Simulation summary

Li2Sb2SeS3 (space group Pm) was studied in HSE06 (remark: doubtful: it includes the strain energy of another functional's geometry), where its mixing enthalpy with respect to P21/m LiSbS2 and P21/m LiSbSe2 equals -1.510 meV atom⁻¹.